Simulation summary

Calculations on orthorhombic Ag₃AsSe₄ [Pmn2₁] with DFT (PBEsol) yield a volume of 24.2 Å3/atom.

With DFT (r2SCAN), we obtain for Ag substituting for Ta in D022 TaPd3 [I4/mmm] (1 in 9) a density of states within about 0.4 eV of the Fermi energy of 0.431 states/eV per atom.

Calculations on the (110) surface of monoclinic Sr₂Pd₂Zn₃ [C2/m] (slab thickness = 11.4 Å) with HSEsol yield a WF of 2.73 eV.

Calculations on a (100) film of TiCo2Al2 (about 11 Å thick, with Ru for the outermost Al) with EV93 yield a magnetic moment of 0.32 μB per atom.